First-principles data

PBEsol ΔSCF on r²SCAN geometries run on m-ZrO2, complex formed by Mg replacing Zr and a missing O atom (Mg_{Zr}–v_{O}), charge 0, on the O site with 3 Zr at 2.05 to 2.16 Å, atom: Zr with 6 O at 2.04 to 2.23 Å, 2.3 Å from the defect (remark: such values missed their lab check, which had only other elements) finished: core-level Zr 3d binding-energy shift (relative to the perfect crystal) = 0.21 eV
HSE06 ΔSCF on r²SCAN geometries run on HfZrO4 (Pc), W on Hf's site next to interstitial O, polar orthorhombic phase, Hf and Zr in alternate (001) planes, charge 0, on the O site with 2 Hf at 2.04 to 2.13 Å and 1 Zr at 2.17 Å, atom: Zr with 8 O at 2.01 to 2.39 Å, 2.4 Å from the defect (remark: such values missed their lab check, which had only other elements) finished: core-level Zr 3d binding-energy shift (relative to the perfect crystal) = -0.16 eV
HSE06 ΔSCF run on o-phase Hf0.5Zr0.5O2(100) on an amorphous SiO2 layer, Zr atom (bonded to 7 O at 2.00 to 2.33 Å; 3.0 Å from the defect's centre; 1.1 Å into the orthorhombic Hf0.5Zr0.5O2 from the interface) at interstitial H (charge +1; 1.4 Å into the amorphous SiO2 from the interface) in a stack (remark: atoms' shifts narrowly missed their lab check; one small model of the interface; the alloy is an ordered stand-in) finished: core-level Zr 3d binding-energy shift (relative to the same atom without the defect) = 0.61 eV
r²SCAN ΔSCF on HSE06 geometries run on a-ZrO2/a-Al2O3 stack, Zr atom (bonded to 5 O at 1.99 to 2.32 Å; 2.3 Å from the defect's centre; 2.0 Å into the amorphous ZrO2 from the interface) at an O vacancy (charge +2; 3.1 Å into the amorphous ZrO2 from the interface) in a stack (remark: atoms' shifts narrowly missed their lab check; one small model of the interface; includes a wider rearrangement of the stack) finished: core-level Zr 3d binding-energy shift (relative to the mean line inside the amorphous ZrO2 without the defect) = 0.91 eV